crystal, space group, case, functional, remark, result
NaBeP, "P4/nmm, #129", "(100) facet, 11.2 Å thick", HSE06, -, electron affinity 2.03 eV
Al4CO4 (aluminum tetraoxycarbide), "Cmc2_1, #36", "P_{Al} (site 1 of 3), 12.5% P doping", HSE06, -, lattice constant a 6.005 Å; lattice constant b 7.517 Å; lattice constant c 9.310 Å; mean distance from the doped site to its 4 nearest neighbours 1.973 Å; change in volume per atom -6.535 %
Fe4Co2PdNi, "P4mm, #99", "Ru_{Co} (13-fold site), 12.5% Ru doping", PBEsol, -, density of states within about 0.4 eV of the Fermi level 1.026 states/eV per atom; spin polarisation near the Fermi level -50.41 %; net spin moment of the cell 59.55 μB; largest spin moment on one atom 2.814 μB
AgZn2GaS4, -, "(100) film, about 11 Å thick ({110} on the underlying tetragonal axes)", HSE06, -, calculated smallest direct gap 2.676 eV
TlNbOF4, C2, -, PBEsol, doubtful, electron effective mass 1.89 electron masses
Cd2SeTe, Pmn21, -, r²SCAN, -, calculated smallest direct gap 0.860 eV
Sr2Ga3Al5, "C222, #21", "Zn_{Al} (site 2 of 4), on 1 of 15 sublattice sites", r²SCAN, -, density of states within about 0.4 eV of the Fermi level 0.227 states/eV per atom
IrN2 (iridium pernitride), "P2_1/c, #14", "Nb_{Ir}, 12.5% Nb doping", DD-RSH-CAM, -, calculated widest gap near the Fermi level 0.644 eV; calculated gap between filled and empty levels 0.644 eV
RbCaCl3, P4/mbm, "(100) surface, 11.0 Å film", LAK, doubtful: it includes the strain energy of another functional's geometry, surface energy 0.35 J/m²
SrCoSeO6, "P312, #149", "(11-20) facet, 4.9 Å thick", r2SCAN+rVV10, -, electron affinity 5.66 eV
Ta2Ni3, "P4/nmm, #129", -, PBEsol, -, calculated band gap 0.00 eV
LaPtGe3, "I4mm, #107", "(100) facet, 9.0 Å thick", HSE06, -, work function 3.84 eV
In2GaAl5As8, Pm, "Ge substituting for Al (site 5 of 5), 1 in 10", HSE06, doubtful: it includes the strain energy of another functional's geometry, substitution energy 2.08 eV
FrTl2Cl3, "I4/mmm, #139", -, PET-MAD-S 1.6 (machine-learned potential), without LO-TO splitting, highest zone-center phonon 135 cm⁻¹
Cd5S3Se2, "Cm, #8", "(010) facet, 6.3 Å thick", PET-MAD-S 1.6+D3(BJ) (machine-learned potential), -, surface energy 0.57 J/m²
Co2Zn2Ga, "P4/mbm, #127", "(100) facet, 8.8 Å thick", PBEsol, -, magnetic moment 0.19 μB per atom
Rh5Co7, P3m1, -, r²SCAN, -, density of states within about 0.4 eV of the Fermi level 0.892 states/eV per atom; spin polarisation near the Fermi level -36.48 %; largest spin moment on one atom 2.103 μB
La3In2Ga, "P-3m1, #164", "(10-10) facet, 18.8 Å thick", HSE06, -, calculated band gap 0.00 eV
LaZn2As2, "P-3m1, #164", -, LDA, doubtful: it includes the strain energy of another functional's geometry, formation energy -0.65 eV per atom
Sr2MgPt2Sn3, "Cm, #8", "(010) facet, 6.6 Å thick", vdW-DF3-opt1, -, work function 3.80 eV
GaB3N2P2, Cm, "neutral Ga-on-P antisite (next to 3 B), 32-atom cell, from the pure elements", r2SCAN+rVV10, -, formation energy 1.35 eV
K2NaInP2, "C2/c, #15", "Se_{P}, on 1 of 8 sublattice sites", r²SCAN, doubtful: it includes the strain energy of another functional's geometry, substitution energy -0.52 eV
USn3, "P4/mmm, #123", -, PBEsol, -, lattice constant a 4.562 Å; lattice constant c 4.534 Å
W3RhB3, "Cmcm, #63", -, HISS, -, density of states within about 0.4 eV of the Fermi level 0.301 states/eV per atom
Sr2Cu4GeP3, "P-4m2, #115", -, HSE06, -, density of states within about 0.4 eV of the Fermi level 0.236 states/eV per atom
TiTaMo2, "Cmcm, #63", -, PBEsol, -, lowest optical phonon at the zone centre (negative if imaginary) 127.4 cm⁻¹
Ta4Mo5, "I4/mmm, #139", "Zr_{Ta}, on 1 of 12 sublattice sites", HSE06, -, density of states within about 0.4 eV of the Fermi level 0.571 states/eV per atom
YScSe2, P-3m1, -, PBEsol, without LO-TO splitting, highest zone-center phonon 255 cm⁻¹
MnSn2O2Cl2, "C2/m, #12", "freestanding sheet, 1 monolayer", vdW-DF-cx, not the ground state, electron affinity 3.59 eV
4H-NbSe2, P-6m2, -, r²SCAN, -, density of states within about 0.4 eV of the Fermi level 0.710 states/eV per atom
Zn3GaAlN4, "Cc, #9", -, Hartree-Fock, -, calculated widest gap near the Fermi level 8.447 eV; calculated gap between filled and empty levels 8.447 eV
β-lead(II) oxide, -, -, MVS, doubtful, hole mass (harmonic mean over directions) 3.342 m_e